Br6CoCs2Sc (space group P-3m1), (10-10) surface, 19.7 Å film by DFT (r2SCAN) => mean distance to the nearest neighbour 2.869 Å, distance between the film's outermost nuclei 17.66 Å, shortest distance between two atoms 2.605 Å
CTaTiZn, (11-20) thin film, about 9 Å thick (on the ordered crystal's own axes), with Hf for the outermost Ti by hybrid DFT (HSE06) => density of states within about 0.2 eV of the Fermi level 0.363 states/eV per atom
Ba4GaO (space group Pmn21), (110) surface, 12.4 Å film by vdW-DF3-opt2 (remark: doubtful: it includes the strain energy of another functional's geometry) => surface energy 0.5 J/m2
FePtPdNi5 (space group P4/mmm), Zn substituting for Fe, 1 in 4 by DFT (r2SCAN) => density of states within about 0.4 eV of the Fermi level 0.920 states/eV per atom, spin polarisation near the Fermi level -59.74 %, net spin moment of the cell 25.37 μB, largest spin moment on one atom 3.197 μB
hexagonal close-packed Sn by vdW-DF2 => density of states within about 0.2 eV of the Fermi level 0.527 states/eV per atom, mean Fermi velocity 11.76 10⁵ m/s
Cu2SnTe3 (space group Cm), platinum atom occupying a tin lattice site, 1 in 5 by DFT (r2SCAN) => density of states within about 0.4 eV of the Fermi level 0.306 states/eV per atom
IrInO4 (space group P21/c), Cl substituting for O (next to 2 In and 1 Ir), 1 in 16 by MS-PBEl => density of states within about 0.4 eV of the Fermi level 0.455 states/eV per atom
CuS4Zr2 (space group I4_1/amd), zinc atom occupying a copper lattice site, 1 in 4 by DFT (r2SCAN) => lattice constant a 7.374 Å, lattice constant c 10.41 Å, mean distance from the doped site to its 4 nearest neighbours 2.315 Å, change in volume per atom 0.611 %
Au2Cl2Se (space group P-1) by r²SCAN+D3(BJ) => lattice constant a 3.664 Å, lattice constant b 7.231 Å, lattice constant c 9.149 Å
La5Pd2Au (space group I4/mcm), neutral Au-on-La antisite (14-fold site), 32-atom cell, from the pure elements by MS-B86bl (remark: doubtful: it includes the strain energy of another functional's geometry) => defect formation energy -0.9 eV
ordered Sn0.25Ge0.375Si0.375 (space group Amm2), neutral interstitial hydrogen atom, 32-atom cell by DFT-PBEsol (remark: doubtful) => net spin moment of the cell 0.333 μB, largest spin moment on one atom 0.020 μB
BaRh2Sb (space group R-3m), (10-10) surface, 3.9 Å film by DFT-PBEsol => work function 3.0 eV
Cl6CsI (space group R-3m), (11-20) surface, 15.0 Å film by DFT (LDA) => ionization energy 7.3 eV
Mg3Pd4Sb (space group R-3m), neutral vacancy on the antimony sublattice, 32-atom cell, from the pure elements by DFT (r2SCAN) => defect formation energy 2.3 eV
CGeSi2 (space group C2), (100) surface, 17.2 Å film by DFT (r2SCAN) => mean distance to the nearest neighbour 2.007 Å, distance between the film's outermost nuclei 16.59 Å, shortest distance between two atoms 1.790 Å
Se2Si (space group P-4m2), 2D sheet, 3 layers by LDA (VWN) => hole mass (harmonic mean over directions) 0.505 m_e